Computed values

| formula | space group | system | method | calculated widest gap in the density of states around EF [eV] | calculated energy of the lowest unoccupied state relative to the highest occupied state [eV] |
|---|---|---|---|---|---|
| monoclinic Sr2HfPtO6 | C2/m | neutral O self-interstitial, supercell of 30 atoms | PBE0+SOC | 4.327 | 4.327 |